## tetragonal Nd2BiO2 (#139)
hybrid DFT (HSE06) results
net spin moment: 1.26 Bohr magnetons per atom

## Ca4Fe (Pm-3m), on the lattice of Ca4Pt
DFT-PBEsol results
net spin moment: 0.38 Bohr magnetons per atom

## monoclinic Ca4CdCuO6 (#12)
DFT-PBEsol results
net spin moment: 0.08 Bohr magnetons per atom

## Ti2CoH2 (I4/mmm)
WC results
net spin moment: 0.17 Bohr magnetons per atom

## hexagonal MnAl2 (#191)
DFT (r2SCAN) results
remark: not the ground state
net spin moment: 1.04 Bohr magnetons per atom

## tetragonal Co2AuCu (#123)
r2SCAN+SOC results
net spin moment: 0.95 Bohr magnetons per atom

## trigonal VHfS3Se (#156)
r2SCAN+rVV10+SOC results
net spin moment: 0.17 Bohr magnetons per atom

## cubic MnPb (#198)
DFT (r2SCAN) results
net spin moment: 1.98 Bohr magnetons per atom